First-principles data

The reaction HCl(g) → Cl(surface) + 1/2 H2(g) on initially clean Au(100) after adsorption of 8.9 Cl atoms per nm² (1.34 nm² cell) was studied in RPBE//r²SCAN+rVV10 (remark: r2SCAN+rVV10 missed its lab check; a rebuilt layer, which a real surface needn't reach), where its mean reaction energy (from zero up to this coverage) equals 0.39 eV. The reaction O(surface) + 2 HF(g) → 2 F(surface) + H2O(g) on F-substituted rutile GeO₂(110) (initially bare, 2.8 O/nm² replaced, 2 F per O) (1.07 nm² cell) was studied in HSE06//r²SCAN+rVV10 (remark: not checked against measurements; sensitive to the slab's thickness), where its mean reaction energy (from zero up to this coverage) equals -1.30 eV and its mean reaction energy (from 1.9 per nm² up to this coverage) equals -1.12 eV. Within rev-vdW-DF2//r²SCAN+rVV10, the reaction HCl(g) → HCl(surface, split or whole) on hydrogen-terminated diamond(100) (2×1), a single H on every dimer atom, after 2.0 HCl per nm² have adsorbed (1.01 nm² cell) (remark: r2SCAN+rVV10 missed its lab check on metals; a rebuilt layer, which a real surface needn't reach) is found to have a mean reaction energy (from zero up to this coverage) of 0.38 eV and a mean reaction energy (from 1.0 per nm² up to this coverage) of -0.26 eV. The reaction H2S(g) → S(surface) + H2(g) on ZrN (100) surface, bare before adsorption, with 14.3 × 10¹⁴ S atoms/cm² adsorbed (0.84 nm² cell) was studied in RPBE//r²SCAN+rVV10 (remark: not checked against measurements; a rebuilt layer, which a real surface needn't reach; its electronic state is in doubt; the slab may be too thin), where its mean reaction energy (from zero up to this coverage) equals -0.45 eV. Within RPBE//r²SCAN+rVV10, the reaction HF(g) → F(surface) + 1/2 H2(g) on 7.5 F/nm² adsorbed on the initially bare 4H-SiC (112̄0) surface (1.07 nm² cell) (remark: r2SCAN+rVV10 missed its lab check on metals) is found to have a mean reaction energy (from zero up to this coverage) of -1.37 eV. Within HSE06//r²SCAN+rVV10, the reaction 1/2 I2(g) → I(surface) on I adsorbed on clean Ge(100)-p(2×2) with tilted dimers, 4.7 atoms/nm² (1.28 nm² cell) (remark: r2SCAN+rVV10 missed its lab check on metals) is found to have a mean reaction energy (from zero up to this coverage) of -1.41 eV and a mean reaction energy (from 3.1 per nm² up to this coverage) of -1.30 eV. Within r²SCAN+rVV10, the reaction S(g) → S(surface) on initially clean Ru(101̄0) after adsorption of 1.1 S atoms per nm² (0.92 nm² cell) (remark: this method missed its lab check; r2SCAN+rVV10's magnetism here may be an artefact) is found to have a mean reaction energy (from zero up to this coverage) of -6.19 eV. The reaction OH(surface) + 1/2 Cl2(g) → Cl(surface) + 1/2 O2(g) + 1/2 H2(g) on hydroxylated monoclinic ZrO₂ (001) slab, 7.5 bridging OH per nm², 1.9 OH per nm² replaced by Cl (1.07 nm² cell) was studied in HSE06//r²SCAN+rVV10 (remark: not checked against measurements), where its mean reaction energy (from zero up to this coverage) equals 1.64 eV. The reaction F(g) → F(surface) on Si(111), with one F on each top Si atom, after adsorbing 10.4 F per nm² (1.15 nm² cell) was studied in rev-vdW-DF2//r²SCAN+rVV10 (remark: r2SCAN+rVV10 missed its lab check on metals; a rebuilt layer, which a real surface needn't reach), where its mean reaction energy (from zero up to this coverage) equals -5.01 eV. Within rev-vdW-DF2//r²SCAN+rVV10, the reaction O(surface) + Cl2(g) → 2 Cl(surface) + 1/2 O2(g) on clean TiO₂-terminated tetragonal SrTiO₃(001) surface after substitution of 2.5 O nm⁻² by 2 Cl each (1.21 nm² cell) (remark: not checked against measurements) is found to have a mean reaction energy (from zero up to this coverage) of -1.01 eV. Within r²SCAN+rVV10, the reaction Cl(g) → Cl(surface) on initially clean Ir(100) after adsorption of 6.8 Cl atoms per nm² (1.18 nm² cell) (remark: this method missed its lab check) is found to have a mean reaction energy (from zero up to this coverage) of -3.62 eV. The reaction H2O(g) → O(surface) + H2(g) on GaAs (110) surface, bare before adsorption, with 8.9 × 10¹⁴ O atoms/cm² adsorbed (1.35 nm² cell) was studied in r²SCAN+rVV10 (remark: this method missed its lab check on metals; a rebuilt layer, which a real surface needn't reach), where its mean reaction energy (from zero up to this coverage) equals -0.10 eV. Within RPBE//r²SCAN+rVV10, the reaction HF(g) → F(surface) + 1/2 H2(g) on initially clean Ag(111) after adsorption of 10.4 F atoms per nm² (0.86 nm² cell) (remark: r2SCAN+rVV10 missed its lab check; a rebuilt layer, which a real surface needn't reach) is found to have a mean reaction energy (from zero up to this coverage) of 0.71 eV. The reaction F(g) → F(surface) on W(110) with 3.5 × 10¹⁴ F atoms/cm² adsorbed onto its 0.5 ML (2×1) phase of threefold-hollow O (1.13 nm² cell) was studied in rev-vdW-DF2//r²SCAN+rVV10 (remark: r2SCAN+rVV10 missed its lab check), where its mean reaction energy (from zero up to this coverage) equals -4.93 eV. The reaction HF(g) → HF(surface, split or whole) on HF-treated Al₂O₃(11̄02) (alpha phase, bare before treatment, 0.8 molecules adsorbed per nm²) (1.22 nm² cell) was studied in rev-vdW-DF2//r²SCAN+rVV10 (remark: not checked against measurements), where its mean reaction energy (from zero up to this coverage) equals -2.08 eV. Within (RPA+rSE)@PBEsol//r²SCAN+rVV10, the reaction HF(g) → HF(surface, split or whole) on (0001) surface of GaN, three quarters of its topmost gallium atoms capped by NH₂ and the remainder by NH₃, following adsorption of 1.9 HF per square nanometer (1.05 nm² cell) (remark: not checked against measurements; the polar slab has an unscreened field) is found to have a mean reaction energy (from zero up to this coverage) of -1.54 eV.